Calculations on the reaction Si-CH3 + H2 → Si-H + CH4 of one molecule with one Si-CH3 bond in low-k organosilicate glass (SiCOH) with a 1:3 CH3:Si ratio (Si30C10O55H30 supercell) (prior to cleavage of a single 1.83 Å Si–C bond chosen for a low-lying transition state, molecule next to it, target Si bearing 3 O and 1 C, departing C bearing 3 H and 1 Si at 107°, 112° and 113° to that bond) with r²SCAN+rVV10 (remark: the glass is a bond-switching model) yield a distance of the departing carbon atom from the attacked silicon atom of 1.83 Å, a distance between the attacked Si and the attacking H of the molecule of 4.02 Å, an interatomic distance between the reacting molecule's attacking H and the migrating H of 0.74 Å and a separation between the departing carbon and the hydrogen being transferred of 3.82 Å.